Calculated properties

At the hybrid DFT (HSE06) level, Ba2HfOS3 [Immm] (+1% biaxial strain in the (001) plane, other dimensions held) shows a mean NN distance of 2.594 angstrom, a min. O–1NN distance of 2.078 angstrom and a maximum distance from O to its first-shell neighbors of 2.078 angstrom.